Calculated properties

With HSE, we obtain for $\mathrm{As_{O}}$ in baddeleyite (ZrO$_2$) (on the O site with 3 Zr neighbours at a mean 2.09 Å, net spin 1 μB at charge +6 and 0 μB at charge +5, in a metastable form at charge +6) (remark: it has rearranged away from the named sites; one charge is never the lowest (negative U); an unsure charge correction; the host also self-traps holes; from an extrapolated curve; such barriers missed their lab check, and real ones can be far lower) a Marcus activation energy for hole capture by the defect in charge state +5 of 0.29 eV.